Computed values

Task: estimate the PET-OMAD-S+D3(BJ) (machine-learned potential) result for CaCdF$_4$ (P4/mmm) ((100)-plane biaxial strain: -0.8%) (remark: without LO-TO splitting).
Answer: ω$_{max}$(Γ) 400 1/cm

Task: estimate the MACE-MPA-0 (machine-learned potential) result for MgSnCSe (R3m) (-1.6% uniaxial strain along [11-20]) (remark: without LO-TO splitting).
Answer: ω$_{max}$(Γ) 584 1/cm

Task: estimate the PET-OMat-S (machine-learned potential) result for Co$_2$PCl (P3m1) (remark: without LO-TO splitting).
Answer: ω$_{max}$(Γ) 428 1/cm

Task: estimate the rVV10 result for GeCr$_2$SiTe$_6$ (R3) (remark: without LO-TO splitting).
Answer: ω$_{max}$(Γ) 381 1/cm